ordered InAs₀.₈P₀.₂ [C2] | r2SCAN+rVV10 | volume per atom 27.6 Å^3/atom
MoRe3C2 [P-6m2] | r2SCAN | volume per atom 11.7 Å^3/atom